DFT-PBE gives ordered PbSe0.25Te0.75 (R3m) a volume per atom of 45 A^3/atom. Stillinger-Weber (force field) predicts that ordered CdTe0.25S0.75 (P-43m) (+2.4% uniaxial strain along [111]) has a volume per atom of 27 A^3/atom.